Calculated properties

When Ag₂BeGeS₄ (#82) is calculated with DFT (r2SCAN), the per-axis rms displacement of Ag atoms from equilibrium at 298 K is 0.156 Å, the per-axis rms displacement of Be atoms from equilibrium at 298 K is 0.108 Å, the per-axis rms displacement of Ge atoms from equilibrium at 298 K is 0.091 Å and the per-axis rms displacement of S atoms from equilibrium at 298 K is 0.105 Å. When BaVS3 (Cc) is calculated with DFT (r2SCAN), the on-site magnetic moment m_V is 0.90 μB. When Y₂CoGa (#123) is calculated with r2SCAN+SOC, the magneto-crystalline anisotropy energy density K_MCA is -0.11 MJ/m³ and the MAE is -0.057 meV per magnetic atom. When the CsCl-type HoRh(100)/orthorhombic bismuth metasilicate (100) contact is calculated with r2SCAN+rVV10 with HSE06 band edges (remark: this method failed a lab check: a barrier's change between two metals on one substrate; 4f levels left out), the Φ_Bn is 1.23 eV. When NbV₃(PO₄)₆ (#1) is calculated with r2SCAN+U shifted to the HSE06 gap, the direct-transition absorption coefficient α(589 nm) is 4.7 per μm. We ran r2SCAN+SOC on Fe₃Al₉Si (#194) and found that its magneto-crystalline anisotropy energy density K_MCA is 0.046 MJ/m³ and its MAE is 0.017 meV per magnetic atom. We ran hybrid DFT (HSE06) on Rb₃Pb₂CuCl₉ (#164) and found that its largest sphere-integrated Cu moment magnitude is 0.65 μB. We ran DFT (r2SCAN) on the neutral gallium vacancy (V_Ga) in delafossite CuGaO₂ (Ga-rich) (remark: ends as Cu on Ga's site, 4.5 Å from a vacancy of Cu) and found that its formation energy E_f is 4.35 eV. We ran HSE06+SOC on n-type carriers in Zn₄InAs₃ (#166) and found that its thermopower S with 1e+19 carriers/cm³ at 300 K is -6 μV K⁻¹. When K₃Co₂F₇ (#5) (at 300 K) is calculated with r2SCAN+U, the phononic part of the thermal conductivity is 2.1 W/m-K, the κ_L (isotopically pure) is 2.1 W/m-K, the lattice thermal conductivity of a polycrystal with 100 nm grains is 1.8 W/m-K, the lattice thermal diffusivity (D_lat) is 0.80 mm²/s, the C_v-weighted anharmonic phonon linewidth as % of frequency is 6.4 and the cubic-to-harmonic force ratio in percent at classical thermal displacements is 24. We ran DFT (r2SCAN) on TiV₂Ga₂ (#127) and found that its Curie–Weiss temperature is 13 K. When the lead vacancy (V_Pb) in PbAs₂O₆ (#162) (in the growth that favours it most) is calculated with r2SCAN with HSE06 band edges, the E_f(q = -1, E_F = E_VBM) is 4.08 eV.